First-principles data

amorphous In-Zn oxide (In:Zn = 5:1), O atom (bonded to 3 In; 3.87 Å from the defect) at an O vacancy (charge +2; the missing O was bonded to 3 In; nearest metals In at 2.1 Å, In at 2.1 Å, In at 2.7 Å, Zn at 3.0 Å and In at 3.8 Å) / LAK on r2SCAN geometries (remark: such values missed their lab check; a learned potential made the glass) / C_Q (e²qQ/h) of ¹⁷O 3.03 MHz
solid Fe(C6H8P)(C5H5) (C6H8P has SMILES PCc1cc[cH-]c1), molecular crystal, space group P21/c, 4 formula units per primitive cell / r2SCAN-D4//rev-vdW-DF2 (remark: the same calculation in rev-vdW-DF2 missed its lab check on differences between like compounds; melting and decomposition are ignored; this method overstates metal-organics' vapor pressures, on average over tenfold) / base-10 logarithm of the vapor pressure in Pa at 25 °C 1.3 / base-10 logarithm of the vapor pressure in Pa at 75 °C 3.3 / base-10 logarithm of the vapor pressure in Pa at 125 °C 4.8 / equilibrium sublimation temperature at p = 1 Torr 317 K
Br-modified Mo(110) (3.6 Br nm⁻² added to the bare surface), recoil ejection of MoBr from the surface, outward-normal kick to the whole MoBr group incl. shared ligands, 10 Mo-Mo and 2 Br-Mo bonds to the surface, Mo 2.07 Å below the highest atom, 0.84 nm² cell, 0 K, single trajectory at 9.744 eV recoil / r2SCAN molecular dynamics / z(16.39 fs) − z(0) for MoBr 0.520 Å / z(34.19 fs) − z(0) for MoBr 1.04 Å / z(53.6 fs) − z(0) for MoBr 1.54 Å / z(75.13 fs) − z(0) for MoBr 2.03 Å / z(99.18 fs) − z(0) for MoBr 2.50 Å / z(130.12 fs) − z(0) for MoBr 3.01 Å
monoclinic hafnium oxide in No. 14, Sc$_\text{Hf}$–W$_\text{Hf}$, charge +2, spin 1/2, about C1 symmetry, nucleus: Sc with 7 O at 2.09 to 2.30 Å, part of the defect, 2.18 Å from the atom with the most spin / r2SCAN on HSE06 geometries / net spin within the atom's Voronoi cell -0.009 electrons
vapor-phase ligand metathesis of WH(O)Cl$_3$ with SiH$_4$ giving WH$_2$(O)Cl$_2$ and SiH$_3$Cl / PW6B95-D3(BJ)//ωB97X-D3(BJ) (ωB97X-V for some structures) (remark: not checked against measurements; part of the path wasn't followed, so the barrier may be higher) / ΔH‡(298 K) relative to separated reactants on the singlet surface 62.6 kJ/mol
Cu(Me-amd) adsorbed on Al/Cu-terminated η2-CuAl(001) (axes b < c < a), Me-amd: N,N'-dimethylacetamidinate / rev-vdW-DF2 / ΔZPVE on adsorption 0.1 eV / net charge of the adsorbed species by Bader analysis -1.23 e / ΔWF on adsorption, 1.23 nm² per adsorbate -0.95 eV / harmonic ν$_{max}$ of the adsorbate 3058 cm⁻¹
Ge on Ru's site in amorphous Ru72B28, mean over sites / RPBE on r2SCAN geometries (remark: not checked against measurements; a learned potential made the glass) / substitution energy with bulk Ge and bulk Ru as reference states 0.04 eV
gaseous MgCp(vinyl), name: (cyclopentadienyl)(vinyl)magnesium / CCSD(T)//ωB97X-D3(BJ) (remark: not checked against measurements; the ion is at best metastable) / adiabatic electron affinity (EA_a) -0.03 eV / E(neutral) − E(anion) at the anion's equilibrium geometry 0.50 eV
free-standing (101) slab of tetragonal (P42/nmc) ZrO$_2$ with 6 cation layers, indexed on a 3.6 × 3.6 × 5.2 Å cell, with 2 H2O taken up on each face, doped with 2 La for Zr and 1 O vacancy per 45 Å² cell, dopants in the outermost cation layer / r2SCAN+rVV10 (remark: this method missed its lab check; includes a lasting rearrangement of the host) / segregation energy relative to the film center (negative if favorable) -0.749 eV per La
c-silicon, Bi$_\text{Si}$–C$_\text{Si}$, total magnetic moment 1 μB for q = 0 and 0 μB for q = -1 / HISS (remark: this method missed its lab check) / (0/1-) thermodynamic transition level above the valence band edge 1.29 eV / (0/1-) thermodynamic transition level below the conduction band edge 0.13 eV
β-Si$_3$N$_4$(0001) with 6.0 Si-H and 6.0 NH per nm², etch step (*N)2(*NH)SiH + HF(g) → (*N)2(*NH)SiF + H2(g) (HF replacing H), 1.50 nm² slab model / RPBE//r2SCAN+rVV10 (remark: not checked against measurements) / adsorption energy ΔE$_{ads}$ of the unreacted species (more negative = more strongly bound) -0.13 eV / relative energy of the separated products (separated reactants = 0) -1.31 eV / relative energy of the adsorbed product state (separated reactants = 0) -1.28 eV / desorption energy of the gas-phase product -0.03 eV
monoclinic YAl$_3$N$_4$ in No. 8, Er$_\text{Al}$ center, atomically ordered alloy, substitution at the 2a Wyckoff site, 4 neighbouring N atoms, average site–N distance 1.96 Å / DFT-r2SCAN / nearest-neighbour Er–N distance, charge state 0 2.19 Å / Δr(Er) from the lattice site, q = 0 0.08 Å
amorphous mixed oxide of indium, gallium and zinc in the atomic proportions 3:2:1, Zn atom (neighbours O at 1.92, 1.93, 2.02 and 2.03 Å; nearest metal Zn at 2.74 Å; 2.27 Å from the defect) at interstitial H (charge +1; as a hydroxyl; nearest metals Zn at 2.3 Å, In at 2.4 Å, In at 2.6 Å, In at 2.7 Å and In at 3.5 Å) / DFT-r2SCAN (remark: not checked against measurements; a learned potential made the glass; without the cell's charged background, about 0.2 eV higher per unit of positive charge; with the core hole its sign may differ) / initial-state Zn 1s core-level shift (CLS) from the mean Zn binding energy in the defect-free film 0.19 eV / initial-state contribution to the Zn 1s binding energy shift, referenced to the same atom with no defect present 0.51 eV
zinc-blende cadmium telluride, Ru$_\text{Cd}$ center, M$_{tot}$ = 1 μ_B at q = +1, M$_{tot}$ = 2 μ_B at q = 0, metastable state at q = 0 / HISS (remark: a lower electronic state was found; such values missed their lab check) / emission bandwidth at 0 K for electron capture by a center of charge +1 0.12 eV
amorphous In-Ga-Zn oxide (In:Ga:Zn = 2:3:1), O atom (bonded to 2 In and 1 Ga; 3.62 Å from the defect) at interstitial H (charge -1; as a hydroxyl; nearest metals Zn at 2.3 Å, Zn at 2.4 Å, Ga at 2.5 Å, Ga at 2.6 Å and Zn at 2.7 Å) / DFT-r2SCAN (remark: not checked against measurements; a learned potential made the glass; metals trap two of the electrons, and in HSE06 such forms are almost never as stable as charge +1; without the cell's charged background, about 0.2 eV higher per unit of positive charge; with the core hole its sign may differ) / initial-state O 1s core-level shift (CLS) from the mean O binding energy in the defect-free film -0.21 eV / initial-state contribution to the O 1s binding energy shift, referenced to the same atom with no defect present -0.03 eV
reactant complex of the gas-phase ligand exchange SiH(N(CH3)2)3 + BH3 → SiH2(N(CH3)2)2 + BH2N(CH3)2, S = 0 / ωB97X-D3(BJ) / length of the Si–N bond that is cleaved in the reaction 1.83 Å / Si-N Mayer bond order (bond broken by the reaction) 0.81 / length of the B–H bond that is cleaved in the reaction 1.22 Å / B-H Mayer bond order (bond broken by the reaction) 0.94 / silicon–hydrogen distance for the bond that the reaction forms 2.93 Å / Mayer bond index of the Si-H bond that the reaction creates 0.03
GaN(10$\bar{1}$0), bare before modification, with each of 3.0 N per nm² replaced by 3 F, A = 0.99 nm² per surface cell / HSE06//r2SCAN+rVV10 / valence band edge of the top half of the slab, referenced to the vacuum level -9.72 eV / vacuum-referenced CBM projected on the upper half of the slab -5.83 eV
the reaction SiH3SiH2SiH2* → SiH3SiH2* + SiH2* on Sc/Si-terminated ScSi(010) (axes c < a < b) / rev-vdW-DF2 (remark: not checked against measurements; an adsorbate has partly split) / reaction energy E$_{rxn}$, non-interacting separate adsorbates -0.42 eV
cubic indium phosphide in No. 216, Cd$_\text{In}$–V$_\text{P}$, charge +2, atom: P with 1 Cd at 2.48 Å and 3 In at 2.53 to 2.57 Å, 2.5 Å from the defect / PBEsol ΔSCF on r2SCAN geometries (remark: such values missed their lab check, which had only other elements; one k-point can split like atoms by about 0.3 eV) / binding-energy shift of the P 2p photoemission peak from its position in the defect-free material 0.25 eV
TaN(001)–amorphous Al$_2$O$_3$–TaN(001) junction, Al atom (bonded to 6 O at 1.85 to 2.18 Å; 3.8 Å into the amorphous Al2O3 from the electrode's outer plane) in a stack / LAK ΔSCF on r2SCAN geometries (remark: atoms' shifts narrowly missed their lab check; one small model of the interface; the stack has a lower, rebuilt form; the oxide's binding energies are probably too high) / Al 2p BE (vs. E$_F$, calibrated to one measured line) 76.08 eV
reaction AlH(CH3)2* → AlH(CH3)* + CH3* on Al-terminated RuAl(100) precovered with 3.1 (Cp) per nm², lateral cell area: 1.61 nm² / harmonic transition-state theory on rev-vdW-DF2 (remark: this method missed its lab check on clean surfaces' barriers; an adsorbed state may be short-lived; no saddle, and the path may rise further) / log10(k$_f$/s⁻¹) at 200 °C 5.1 / log10(k$_f$/s⁻¹) at 300 °C 6.1 / log10(k$_f$/s⁻¹) at 400 °C 6.9
amorphous In-Ga-O with In:Ga = 2:1, O atom (of a hydroxyl; neighbours Ga at 1.93 Å (which has 5 O), In at 2.21 Å (6 O), Ga at 2.34 Å (5 O); H at 0.983 Å; 0.98 Å from the defect) at interstitial H (charge +1; as a hydroxyl; nearest metals Ga at 2.4 Å, In at 2.6 Å, Ga at 2.8 Å, Ga at 2.9 Å and In at 3.0 Å), 1 eV broadening, energies calibrated against the measured ZnO peak / r2SCAN with half a core hole (remark: not checked against measurements; a learned potential made the glass) / absolute height of the 1st of 2 peaks in the oxygen K-edge absorption spectrum 0.83 Mb / σ$_{peak}$ (O K-edge, 2nd of 2 peaks) 1.58 Mb
protolytic elimination of HF from Mo(OH)F$_5$ + H$_2$O to form Mo(OH)$_2$F$_4$ in the gas phase / ωB97X-D3(BJ) / Mo–F interatomic distance for the bond that reacts in the first reactant 1.84 Å / Mayer's bond order for the reacting molybdenum-fluorine bond in the first-listed reactant 0.92 / Hirshfeld atomic charge on molybdenum in reactant 1 1.12 e / second reactant's reacting H–O bond length 0.96 Å / BO_Mayer(H–O) of the reacting bond in reactant 2 1.00
the reaction SiH4* → SiH3* + H* on Si-terminated PtSi(011) (axes b < a < c) precovered with 5.7 F per nm², 1.58 nm² cell / harmonic transition-state theory on optB88-vdW//rev-vdW-DF2 (remark: the same calculation in rev-vdW-DF2 missed its lab check on clean surfaces' barriers; the surface itself rearranges; the layer rearranges into a lower form than its reference; it may split as it lands; the layer has a lower arrangement that the search missed; counts from the reactant's rearranged layer) / log10(k$_f$/s⁻¹) at 200 °C 5.1 / log10(k$_f$/s⁻¹) at 300 °C 6.1 / log10(k$_f$/s⁻¹) at 400 °C 6.9
amorphous In-Ga-Zn oxide (In:Ga:Zn = 2:1:2), Zn atom (bonded to 4 O at 1.94 to 2.03 Å), defect-free, quenched sample 5 / HSE06 on r2SCAN geometries (remark: such values missed their lab check; a learned potential made the glass) / ⁶⁷Zn quadrupole coupling constant (C_Q) 26.4 MHz
transition state of the gas-phase reaction Ru(EtCp)(dmpd) + Si(NH2)4 → Ru(EtCp)(NH2) + Si(NH2)3(CH(C(CH2)(CH3))2), singlet path, step 2 of 2; second reactant: a molecular model of an amino group; surface modeled: silicon nitride; dmpd: 2,4-dimethylpentadienyl / ωB97X-D3(BJ) (remark: another of the model's groups binds in the highest saddle, which may lie too low) / silicon–carbon distance for the bond that the reaction forms 2.05 Å / Mayer bond index of the Si-C bond that the reaction creates 0.80
bare (110)-oriented tungsten surface, surface W atom (bonded to 10 W, and to O of the adsorbate; 0.1 Å above the adsorbate-free surface's top heavy atom; one of 4 alike) beside reacted BuPO3H2 (split into C4H10O2P (on W) and OH (on W)), adsorbate coverage of 0.67 per nm² / PBEsol ΔSCF on r2SCAN+rVV10 geometries (remark: its lab check passed, but had no case like this; other products may be lower) / W 4f7/2 binding energy (referenced to the Fermi level, calibrated to one measured line) 31.38 eV / W 4f7/2 relative binding energy (substrate line set to zero) -0.02 eV
Si(NHSiH$_3$)(OH)$_2$-NHSiH$_3$ + HO$_2$⁻ (O-O intact) in aqueous solution, Si-N bond cleavage (silicon nitride cluster model), associative attack at 1 molar etchant, with 3 more water molecules included explicitly / r2SCAN-D4/SMD//B3LYP-D4 (remark: this method missed its lab check) / relative Gibbs energy of the pre-reactive complex (25 °C, separated reactants as zero) -14.4 kJ/mol / Gibbs free energy of the first transition state (Si-O bond formation) relative to the separated reactants at 25 °C 26.0 kJ/mol / relative Gibbs energy of intermediate 1 (adduct, 25 °C, separated reactants = 0) 11.2 kJ/mol / free energy of the hydrogen-transfer transition state TS2 with respect to the isolated reactants at 25 °C 39.5 kJ/mol / Gibbs free energy change from the separated reactants to the second intermediate, an adduct, at 25 °C 16.9 kJ/mol / Gibbs free energy change from the isolated reactants to transition state 3 (silicon–nitrogen bond scission) at 25 °C 20.0 kJ/mol
hydroxylated α-Al2O3(0001), with 15.3 bridging OH per nm², band of the O-H stretch of hydrogen-bonded OH bonded to two Al (one mode per cell) at the reacting site before the step O-H* + Si(nPr)Cl3 → O-Si(nPr)Cl2* + HCl, 1.4 nm² cell / rev-vdW-DF2 (remark: not checked against measurements) / infrared intensity per cell for polarization perpendicular to the surface 0.2 km/mol
porous organosilicate glass (SiCOH) with two methyl groups to three Si (modelled as Si27C18O45H54), one NO molecule, at one cell's bottleneck, centred 2.6 Å from the nearest atom of the undisturbed glass, closest contact N to H 2.72 Å / transition-state theory on r2SCAN+rVV10 (remark: not checked against measurements; the glass is a bond-switching model; the search can miss sites where the gas takes an electron or reacts; the top is approximate, as no saddle converged; uncertain by an order of magnitude or more; a real film may be far more permeable) / log_10 of the 25 °C dilute-gas permeability through that cell, expressed in mol s⁻¹ m⁻¹ Pa⁻¹ -11.5 / log_10 of the 200 °C dilute-gas permeability through that cell, expressed in mol s⁻¹ m⁻¹ Pa⁻¹ -12.0 / log_10 of the 400 °C dilute-gas permeability through that cell, expressed in mol s⁻¹ m⁻¹ Pa⁻¹ -12.2
decomposition SiH$_3$N(CH$_3$)$_2$* → N(CH$_3$)$_2$* + SiH$_3$* at 0.6 iPr-dad nm⁻² precoverage on Co/Si-terminated CoSi(100), 1.56 nm² cell, iPr-dad: 1,4-diisopropyl-1,4-diazabutadiene / optB88-vdW//rev-vdW-DF2 (remark: the same calculation in rev-vdW-DF2 missed its lab check on clean surfaces' barriers; only an estimate, as no saddle converged; the clean surface's cell may differ in width) / ΔE$_a$,app (covered − clean), with gas-phase reference states 0.03 eV
[Fe(C$_3$H$_4$N$_2$)(H$_2$O)$_5$]²⁺(aq) + C$_3$H$_4$N$_2$(aq) ⇌ [Fe(C$_3$H$_4$N$_2$)$_2$(H$_2$O)$_4$]²⁺(aq) + H$_2$O, ligand, in any protonation state: pyrazole / PBE0-D3(BJ)/SMD//B3LYP-D4 with 12 explicit outer waters (remark: the same calculation in ωB97M-V/SMD missed its lab check; the method's mean absolute error on like measurements is 3.3 log units) / log10 of the complex formation constant at 25 °C -0.4